DFT results

Y4Te3Se2S2 in C2; DFT (PBEsol) (remark: doubtful: the cell and its end members may not have kept one structure); mixing energy relative to Y4Te3S4 and Y4Te3Se4 in the C2/m structure 12.90 meV per atom